Task: estimate the r²SCAN result for CePtSn (Pnma, No. 62).
Answer: lowest plasmon energy ħω_pl 12.99 eV and energy width ΔE of the hyperbolic window 0.00 eV

Task: estimate the r²SCAN result for Zr2TiN (Immm, No. 71).
Answer: lowest plasmon energy ħω_pl 16.62 eV and energy width ΔE of the hyperbolic window 0.08 eV

Task: estimate the r²SCAN result for B2 CoAl.
Answer: lowest plasmon energy ħω_pl 19.43 eV

Q: What does r²SCAN give for NbRu5Si4 (P4/mmm, No. 123)?
A: The lowest plasmon energy ħω_pl is 23.92 eV and the energy width ΔE of the hyperbolic window is 0.00 eV.